DFT results

| Crystal | Symmetry | Functional | Remark | MgCuSn–MgAuSn mixing energy (F-43m endmembers as reference) [meV per atom] |
|---|---|---|---|---|
| Mg-Cu-Au-Sn compound Mg2CuAuSn2 | P-4m2 | LAK | doubtful: it includes the strain energy of another functional's geometry | -4.431 |